Computed values

formula  space group  system  functional  remark  result
Co7Zr4Ge6  Im-3m  manganese-on-zirconium substitution, 25% Mn substitution  r2SCAN  -  lattice constant a 7.768 Å; mean distance from the doped site to its 12 nearest neighbours 2.735 Å; change in volume per atom -2.186 %
TiTa  P4/nmm  (100) surface, 11.4 Å film  HSE06  -  theoretical band gap 0.00 eV
RhKSe2(10-10) surface  P-3m1  slab thickness = 16.5 Å  r2SCAN  -  surface energy 0.50 J/m2
Ga2NiSc  Cmcm  -  r2SCAN+rVV10  -  density of states within about 0.4 eV of the Fermi level 0.382 states/eV per atom
CuIrLa2Mg4  Amm2  neutral magnesium-site vacancy (next to 2 Cu, 1 Ir, 5 La and 4 Mg), 24-atom simulation cell, with respect to the elemental phases  r2SCAN+SOC  doubtful: it includes the strain energy of another functional's geometry  formation energy 1.56 eV
BiAgSF2  Cmcm  antimony-on-sulfur substitution, on 1 of 6 sublattice sites  r2SCAN  -  lattice constant a 3.867 Å; lattice constant b 14.34 Å; lattice constant c 7.283 Å; mean distance from the doped site to its 2 nearest neighbours 2.608 Å; change in volume per atom 2.426 %
Cd4S3Te  P-4m2  neutral Cd vacancy (next to 2 S and 2 Te), 32-atom cell  HSE06  doubtful: the moment doesn't fit the electron count, so bands are partly filled on this k-mesh  theoretical widest gap near the Fermi level 1.274 eV; theoretical gap between filled and empty levels 0.000 eV; net spin moment of the cell 1 μB; largest spin moment on one atom 0.258 μB
Sc4Ru2GaSn  R-3m  neutral Sn vacancy, 32-atom cell  HSEsol  -  density of states within about 0.4 eV of the Fermi level 0.388 states/eV per atom
Co8Ti  C2/m  -  PBEsol+DMFT  -  largest lasting moment of a d shell in the paramagnet 0.652 μB; largest instantaneous moment of a d shell 1.612 μB; mass enhancement of the quasiparticles 2.031
CaBi  P63/mmc  -  r2SCAN  -  formation energy -0.93 eV/atom
AlNiCa(010) surface  Pbcm  slab thickness = 7.5 Å  r2SCAN  -  density of states within about 0.2 eV of the Fermi level 0.440 states/eV per atom
NbTi2B4  Immm  neutral niobium-site vacancy, 35-atom simulation cell  N12  -  density of states within about 0.4 eV of the Fermi level 0.440 states/eV per atom
In2VZr3C2  P3m1  -  PBEsol  -  volume 16.7 Å³/atom
AlCuTi2  Pmmm  neutral titanium on the copper site, 32-atom simulation cell, with respect to the elemental phases  SevenNet-l3i5 (machine-learned potential)  -  formation energy 0.08 eV
Sn6MgBa2  P-3m1  -  MACE-MPA-0 (machine-learned potential)  -  shear modulus (Hill average) 16.39 GPa; Young's modulus (Hill average) 42.72 GPa; elastic constant C11 60.76 GPa; elastic constant C12 29.29 GPa; elastic constant C13 21.28 GPa; elastic constant C33 61.53 GPa
AlGaSSe2  Cc  -  HSE06  -  lattice constant a 6.623 Å; lattice constant b 11.69 Å; lattice constant c 6.672 Å; density 3.891 g/cm³; mean distance to the nearest neighbour 2.291 Å; β of the conventional cell 108.6 °
cubic InSc3  -  neutral scandium-site vacancy, 32-atom simulation cell  LDA  -  density of states within about 0.4 eV of the Fermi level 1.366 states/eV per atom
Sn2Ir2Ba  Cmme  -  HSE06  -  density of states within about 0.4 eV of the Fermi level 0.449 states/eV per atom
Zn8S3Se3Te2  P3m1  Bi substituting for Te (site 1 of 2), 1 in 6  PBEsol  -  substitution energy 1.69 eV
Sn2IrRhBa(100) surface  I-4m2  slab thickness = 4.4 Å  r2SCAN  -  surface energy 0.97 J/m2
Zr3Ni4Sb2As2  Fmm2  neutral Li interstitial, 33-atom cell, from the pure elements  TM  doubtful: it includes the strain energy of another functional's geometry  formation energy -1.31 eV
Sn2GaInAg8Sb4  Fmm2  -  PBEsol  -  density of states within about 0.4 eV of the Fermi level 0.341 states/eV per atom
HfZrInAl  P4mm  neutral Zr-on-Hf antisite, 32-atom cell  PBEsol  -  density of states within about 0.4 eV of the Fermi level 0.664 states/eV per atom
LaTeO4F  C2/m  neutral oxygen-site vacancy (site 1 of 3), 28-atom simulation cell, with respect to the elemental phases  r2SCAN+D4  doubtful: it includes the strain energy of another functional's geometry  formation energy 0.68 eV